Compound & Symmetry & Case & Method & Remark & Result \\
\hline
(0001) surface of β-Si$_{3}$N$_{4}$ bearing 6.0 NH$_{2}$ and 6.0 NH per square nanometer & - & band of the antisymmetric C-H stretch of CH3 bonded to O (4 modes per cell) at the reacting site after the step N-H* + SiPh(OMe)3 → N-SiPh(OMe)2* + MeOH, slab model with a cell area of 1.5 nm² & GGA-PBEsol & such values missed their lab check in r2SCAN+rVV10; the product may have lower forms & harmonic wavenumber (intensity-weighted mean) 2992 cm-1 \\
GaN(10$\bar{1}$0) passivated with one NH$_{2}$ group on every outermost Ga and one H atom on every outermost N & - & band of the Si-N stretch of NH bonded to Ga and Si (mixed with the skeletal bend at Si bonded to three C and N; one mode per cell) at the reacting site after the step N-H* + SiMe3(NMe2) → N-SiMe3* + HNMe2, slab model with a cell area of 1.0 nm² & r²SCAN+rVV10 & the product may have lower forms & harmonic wavenumber 898 cm-1 \\
a-SiO$_{2}$ (4.1 OH/nm²) & - & band of the umbrella of CH3 bonded to N (2 modes per cell) at the reacting site before the step O-H* + (O)2Hf(C5H5)(NMe2)* → (O)3Hf(C5H5)* + HNMe2 (earlier: HfCp(NMe2)3 binds at O-H and loses NMe2 as HNMe2, then the grafted group loses NMe2 as HNMe2 to another O-H), slab model with a cell area of 1.5 nm² & GGA-PBEsol & such values missed their lab check in r2SCAN+rVV10; one small patch, and a learned potential made the glass & harmonic wavenumber (intensity-weighted mean) 1382 cm-1 \\
hydroxylated α-Al2O3(0001), with 15.3 bridging OH per nm² & - & band of the Ru-C stretch of CH bonded to two C and Ru (mixed with the skeletal bend at CH bonded to two C and Ru; the lower in wavenumber of 2 such; one mode per cell) at the reacting site after the step Ru(chd)(CO)3 → Ru(chd)(CO)2* + CO (chd = 1,3-cyclohexadiene), 1.4 nm² cell & r²SCAN+rVV10 & such values missed their lab check in r2SCAN+rVV10; the product may have lower forms & harmonic wavenumber 383 cm-1; harmonic wavenumber with D in place of H 352 cm-1 \\
2H-MoS2 & P63/mmc & C on S's site next to Re on Mo's site, 2H polytype, at the measured lattice, charge -1, Cs symmetry, local vibrational mode: the 3rd highest of 3 & RPBE & - & harmonic wavenumber 570 cm-1 \\
cubic InP & No. 216 & O dopant on a P site next to a Si dopant on an In site, charge 0, Cs symmetry, local vibrational mode: the 7th highest of 8, in a phonon gap & r²SCAN & its lab check passed, but had no case like this & harmonic wavenumber 243 cm-1; harmonic wavenumber (¹⁸O in place of ¹⁶O at the defect's O) 239 cm-1; harmonic wavenumber (³⁰Si in place of ²⁸Si at the defect's Si) 242 cm-1 \\
hexagonal La$_{2}$O$_{3}$ & - & Al dopant on a La site next to a Hf dopant on a La site, charge -1, C1 symmetry, local vibrational mode: the 3rd highest of 4 found about its light atoms, mostly of atoms other than the defect's Al & PBEsol at r²SCAN's lattice & its lab check passed, but had no case like this & harmonic wavenumber 633 cm-1 \\
adsorbate-free Ru(0001) & - & band of the symmetric C-H stretch of CH3 bonded to O (one mode per cell) at the reacting site before the step OMe* → H2C=O* + H* (earlier: OMe is adsorbed alone), slab model with a cell area of 1.0 nm² & rev-vdW-DF2 & such values missed their lab check in r2SCAN+rVV10 & harmonic wavenumber 2923 cm-1 \\
o-HfO$_{2}$ & No. 29 & C dopant on an O site, charge +3, at a 4-fold site of O, C1 symmetry, local vibrational mode: the highest of 2 & HSE06 at r²SCAN's lattice & its lab check passed, but had no case like this & harmonic wavenumber 1101 cm-1 \\
bare Ir(111) & - & band of the symmetric C-H stretch of CH3 bonded to Ir (one mode per cell) at the reacting site before the step Me* + H* → CH4 (earlier: CH4 dissociates at a bond to H), 1.0 nm² cell & GGA-PBEsol & such values missed their lab check in r2SCAN+rVV10 & harmonic wavenumber 2934 cm-1 \\
Si$_{0.5}$Ge$_{0.5}$(100), dimers OH-terminated on Si and H-terminated on Ge, alternating sides along the row & - & band of the bend of GeH bonded to Ge and two Si (2 modes per cell) at the reacting site after the step O-H* + SiMe3(NMe2) → O-SiMe3* + HNMe2, slab model with a cell area of 1.2 nm² & GGA-PBEsol & one random arrangement of the alloy; the product may have lower forms & harmonic wavenumber (intensity-weighted mean) 550 cm-1 \\
a-InGaZnO$_{4}$ (6.9 OH/nm²) & - & band of the bend of OH bonded to Al, Ga and In (the lower in wavenumber of 2 such; one mode per cell) at the reacting site after the step O-H* + O-AlMe2* → (O)2AlMe* + CH4 (earlier: AlMe3 monomer binds at O-H and loses Me as CH4), slab model with a cell area of 1.2 nm² & GGA-PBEsol & such values missed their lab check in r2SCAN+rVV10; one small patch, and a learned potential made the glass; another conformer than in r2SCAN+rVV10; the product may have lower forms & harmonic wavenumber 933 cm-1 \\
4H-SiC & - & B dopant on a Si site next to a Ga dopant on a Si site, 4H polytype, charge 0, C1 symmetry, local vibrational mode: the highest of 2, mostly of atoms other than the defect's B, in a phonon gap & PBEsol at r²SCAN's lattice & its lab check passed, but had no case like this & harmonic wavenumber (96-site cell, one k-point) 665 cm-1 \\